Simulation summary

O interstitial near the interface of SiO₂ on both c-plane faces of 4H-SiC (model no. 3), 5.6 Å deep on the 4H-SiC side of interface 1, Si-face 4H-SiC(0001)/SiO₂, 1 C + 2 Si bonds at q = +2, 4 Si bonds at q = -2 / DFT-r2SCAN (remark: one site in one model; a metastable level in HSE06; a charge may be bound only by the small cell; its depth differs with its charge; the same calculation in HSE06 missed its lab check) / trap energy ET − EV for the -1/-2 transition, with EV of 4H-SiC 1.30 eV